La2PdN2 (space group I4/mmm) / HSE06 hybrid DFT / computed band gap: 0.68 eV